First-principles data

compound & symmetry & method & average hole effective mass (HSE06) [m0] \\
\hline
AgRhS2 & R-3m & HSE06 with spin-orbit coupling where it matters, averaged at 300 K, over all directions & 1.84 \\
In4SeS5 & Pmmn & HSE06 with spin-orbit coupling where it matters, averaged at 300 K, over all directions & 0.89 \\